First-principles data

Calculations on the reaction Hf(SCH3)3* + F* + CH3SH(g) → Hf(SCH3)4* + HF(g) at a top Hf atom (originally bonded to 6 F; already out on the surface, 6.3 Å from its lattice site) on F-terminated m-HfO<sub>2</sub>(-111) (18.3 F nm⁻²) (rebuilt surface geometry, in-plane cell area 1.31 nm²) with rev-vdW-DF2//r2SCAN+rVV10 (remark: not checked against measurements; includes a rearrangement of the surface; the surface has many rebuilt forms, and lower ones may exist; the surface is metastable, as it has a lower form) yield a reaction energy of the ligand's uptake of 0.77 eV.